crystal	space group	system	theory	remark	result	lab value
Mg2Zn3Al	R-3m	-	DFT-HSE06	-	B_0 62 GPa	-
Mo3Co2Ni	P-6m2	constrained to the Mo3Ru2Ni lattice	PBEsol+SOC	doubtful	net magnetic moment μ 0.2 Bohr magnetons per atom	-
MgMoBr6	R-3	-	optB88-vdW	-	volume per atom 27 Å³ per atom	-
ZrV4W	F-43m	-	DFT-PBEsol	-	Poisson's ratio (Voigt–Reuss–Hill average) 0.430; longitudinal wave velocity of the polycrystalline aggregate 5.152 km s⁻¹; transverse elastic wave velocity in the polycrystal 1.806 km s⁻¹; Debye temperature Θ_D from the average sound velocity 248.7 K	-
K4Na2Li2Te3Se	Fmm2	-	DFT-r2SCAN	-	direction-averaged optical dielectric constant 3.885; directionally averaged long-wavelength refractive index 1.971	-
Sn2Ge5C	R3m	-	HSE03	-	electronic density of states near the Fermi level (within about 0.2 eV) 0.208 states/eV per atom	-
Li2PbGeSe4	I-42m	-	DFT-HSE06	-	theoretical electronic band gap 2.4 eV	-
ilmenite-type ZnTiO3	R-3	-	DFT-r2SCAN	-	volume per atom 10 Å³ per atom	-
V4GaSi	P4/mmm	-	v2-sregTM	-	electronic density of states near the Fermi level (within about 0.2 eV) 0.761 states/eV per atom	-
β-PtO2	Pnnm	-4.5% [001] uniaxial strain	DFT-r2SCAN	without LO-TO splitting	highest phonon wavenumber at q = 0 (without LO–TO splitting) 709 cm⁻¹	unstrained PtO2 (α, P-3m1): highest zone-centre phonon 560 cm⁻¹ (Eg, highest of Raman-active modes only, Raman scattering)
BaSrRhGe	R3m	-	r²SCAN+SOC	-	volume per atom 35 Å³ per atom	-
VPd3	Pm-3m	-	HISS	not the ground state; doubtful; without LO-TO splitting	highest phonon wavenumber at q = 0 (without LO–TO splitting) 212 cm⁻¹	-